DFT results

When Nb8Mn5Fe3 (space group Pm-3m) is calculated with LDA, the magnetization M is 0.14 μB per atom.
We ran TM on Ru2ZnAl3 (space group P4/mmm) (remark: doubtful: it includes the strain energy of another functional's geometry) and found that its formation enthalpy is -0.53 eV per atom.
When a neutral W-on-Ta antisite defect (next to 4 Mo, 4 Ta and 6 W) in Ta2W3Mo3 (space group Pmm2) (32-atom simulation cell) is calculated with HSE06, the density of electronic states g(E) within roughly 0.4 eV on either side of the Fermi level is 0.355 states/eV per atom.
We ran PBEsol on a neutral Li-on-Ti antisite defect in LiTiNO (space group Pmmn) (32-atom supercell, elemental reference states) and found that its E_f is 7.40 eV.
We ran vdW-DF2 on a neutral Rh vacancy (5-fold site) in CaRh2Al2 (space group P4/nmm) (30-atom cell) and found that its density of electronic states g(E) within roughly 0.4 eV on either side of the Fermi level is 0.405 states/eV per atom.
When Cd8SeTe7 (space group P3m1) is calculated with HSE06, the computed largest spacing between adjacent energy levels near the Fermi level is 1.306 eV and the computed gap between the highest occupied and lowest unoccupied levels is 1.306 eV.
When the (100) surface of TaMoO4 (space group I41md) (6.9 Å film) is calculated with PET-OMat-S (machine-learned potential), the specific surface energy is 0.80 J/m^2.
We ran PET-OMat-S (machine-learned potential) on La2Rh3NiAs4 (space group P-4m2) and found that its formation enthalpy is -0.91 eV per atom.